Calculated properties

Crystal; Space group; Method; Calculated bandgap [eV]
Sr2SbBr; R-3m; DD-RSH-CAM+SOC; 1.82